Calculated properties

Compound & Symmetry & Functional & Result \\
\hline
rhombohedral PbZnTe2 & R-3m, No. 166 & PET-MAD-S 1.6 (machine-learned potential) & formation energy per atom -0.4 eV/atom \\
cubic Li2Ca & Fd-3m, No. 227 & PBEsol & near-Fermi-level density of states (DOS, window half-width ≈ 0.2 eV) 0.822 states/eV per atom \\